Simulation summary

Calculations on an O atom (bonded to 2 In and 1 Zn; 2.90 Å from the defect) (the higher in coupling of 2 such) at an O vacancy (charge 0; the missing O was bonded to 1 In, 2 Ga and 1 Zn; nearest metals In at 1.2 Å, Ga at 1.7 Å, Ga at 2.3 Å, Zn at 2.6 Å and In at 3.6 Å) in amorphous InGaZnO4 cooled from the melt at 270 K/ps with DFT (r2SCAN) (remark: such values missed their lab check; a learned potential made the glass) yield a quadrupole coupling C_Q of ¹⁷O of 6.17 MHz and a field-gradient asymmetry η of 0.60.